Calculated properties

DFT-r2SCAN predicts that cubic Fe2ZrGa (Fm-3m) has a ΔE_f of -0.09 eV/atom.
r2SCAN+rVV10 gives SbS2 (P-1) a ΔE_f of -0.24 eV/atom.